DFT results

Ga3Al2InN3P3 in P31m, +1.5% biaxial strain in the (11-20) plane; PBE; strain energy: 3.787 meV/atom; average in-plane stress (tensile positive): 2.596 GPa